DFT results

| Formula | Space group | System | Theory | Result |
|---|---|---|---|---|
| alpha-V$_2$O$_5$ | Pmmn | at a temperature of 600 K | r²SCAN+rVV10 | median mean free path of heat-carrying phonons 5.4 nm; κ-weighted median phonon speed 3.3 km/s; thermal-conductivity-weighted median phonon lifetime 1.6 ps |
| W2SeS3 | Pm | electrons | HSE06 + SOC | thermopower S with 1e+18 carriers/cm³ at 900 K -701 μV/K; thermopower S with 1e+19 carriers/cm³ at 900 K -504 μV/K; thermopower S with 1e+20 carriers/cm³ at 900 K -313 μV/K; thermopower S with 1e+21 carriers/cm³ at 900 K -154 μV/K |